Simulation summary

| Compound | Symmetry | Theory | Atomic volume [Å³/atom] |
|---|---|---|---|
| Pt4Au | C2/m | EAM (force field) | 15.5 |